Calculated properties

According to DFT-LDA, B2AsN (space group P-4m2) has a transverse speed of sound in a polycrystal of 6.088 km/s and an elastic Debye temperature of 949.7 K.
According to GGA-PBEsol, AlMoC2 (space group P-6m2) has a transverse speed of sound in a polycrystal of 4.123 km/s and an elastic Debye temperature of 611.8 K.
According to GGA-PBEsol, AlBPSb (space group P3m1) has a transverse speed of sound in a polycrystal of 3.763 km/s and an elastic Debye temperature of 462.8 K.
According to GGA-PBEsol, ScGaN2 (space group R-3m) (-0.5% biaxial strain in the (0001) plane) has a transverse speed of sound in a polycrystal of 4.359 km/s and an elastic Debye temperature of 668.0 K.
At the GGA-PBEsol level, YAlN2 (space group P3m1) (+3% biaxial strain in the (0001) plane) shows a transverse speed of sound in a polycrystal of 3.226 km/s and an elastic Debye temperature of 443.4 K.
At the GGA-PBEsol level, HfZrV2N4 (space group P4/mmm) shows a transverse speed of sound in a polycrystal of 4.308 km/s and an elastic Debye temperature of 654.1 K.
At the PET-OMAD-S (machine-learned potential) level, Hf2TiB6 (space group R-3m) shows a transverse speed of sound in a polycrystal of 4.839 km/s and an elastic Debye temperature of 751.1 K.
At the GGA-PBEsol level, CuAu-ordered In0.5Ga0.5P (space group P-4m2) shows a transverse speed of sound in a polycrystal of 2.986 km/s and an elastic Debye temperature of 350.1 K.
At the GGA-PBEsol level, TaAl3 (space group P4/mmm) shows a transverse speed of sound in a polycrystal of 2.572 km/s and an elastic Debye temperature of 337.7 K.
According to GGA-PBEsol, BeZnSe2 (space group P-4m2) has a transverse speed of sound in a polycrystal of 2.782 km/s and an elastic Debye temperature of 342.8 K.
According to GGA-PBEsol, NbTiMo2 (space group Cmmm) has a transverse speed of sound in a polycrystal of 2.794 km/s and an elastic Debye temperature of 372.6 K.
At the PET-OMAD-S (machine-learned potential) level, Ba3ZnCd2 (space group P-3m1) shows a transverse speed of sound in a polycrystal of 1.551 km/s and an elastic Debye temperature of 157.4 K.
According to GGA-PBEsol, RbLiI2 (space group P4/mmm) has a transverse speed of sound in a polycrystal of 1.366 km/s and an elastic Debye temperature of 133.1 K.
At the GGA-PBEsol level, ScInAlN3 (space group P3m1) (+3% uniaxial strain along [0001]) shows a transverse speed of sound in a polycrystal of 4.477 km/s and an elastic Debye temperature of 667.8 K.
According to PET-OMAD-S (machine-learned potential), ordered BeSe0.25S0.75 (space group P-43m) has a transverse speed of sound in a polycrystal of 4.489 km/s and an elastic Debye temperature of 602.1 K.
At the PET-OMAD-S (machine-learned potential) level, Ti3Ru2Os (space group P-3m1) shows a transverse speed of sound in a polycrystal of 3.219 km/s and an elastic Debye temperature of 441.4 K.